According to r2SCAN meta-GGA, half-Heusler TiIrSb in F-43m has an enthalpy of formation of -0.9 eV/atom.